Q: What does r2SCAN give for Ta4Si3Ge in C2/m?
A: The volume is 16.0 Å³ per atom.

Q: What does r2SCAN+rVV10 give for Tl2Pb2S3 (thallium lead sulfide) in C2/m (-2% biaxial strain in the (001) plane) (remark: without LO-TO splitting)?
A: The highest zone-center phonon is 256 cm⁻¹.